Computed values

1. Mo3TlTe3(0001) surface (P63/m), 11.4 Å slab: DFT-PBEsol workfunction 4.6 eV
2. lithium metal(110) surface (Im-3m), 4.9 Å slab: MEAM (force field) surface formation energy 0.4 J m⁻²
3. ordered Mg0.5Zn0.5SiO3 (R3), Ga substitutional on Zn, site fraction 1/4: DFT-PBEsol net spin magnetization integrated over the cell 0.924 μB
4. InGaAlAs3 (P3m1), (11-20) surface, 8.3 Å film: revPBE+D3(BJ) (remark: doubtful: it includes the strain energy of another functional's geometry) surface formation energy 0.8 J m⁻²
5. NbW3S5Se3 (Cm): PBE+D3(BJ) length of lattice vector a 15.35 Å, cell parameter along the b axis 3.242 Å, c-axis length 11.24 Å, crystallographic density D_x 7.814 g/cm3, nearest-neighbor distance averaged over all atoms 2.445 Å, conventional unit-cell parameter β 127.7 deg
6. Ir4Pd2ZnCuB4 (P1): PET-MAD-S 1.6 (machine-learned potential) cell volume per atom 12 Å^3/atom
7. Si2CN4 (Aea2): DFT-PBE cell volume per atom 14 Å^3/atom
8. ordered Ga0.5Al1.5O3 (R-3), neutral missing Al atom (site 1 of 2), 40-atom supercell, elemental reference states: r²SCAN+rVV10 (remark: doubtful: it includes the strain energy of another functional's geometry) formation energy E_f 13.4 eV